Simulation summary

compound	space group	case	theory	theoretical band gap [eV]
In2GaAlSb3As	P1	-2% (001) biaxial strain	HSE06 hybrid DFT	0.9
AuNiP	P4/nmm	-	PBEsol+DMFT	0.0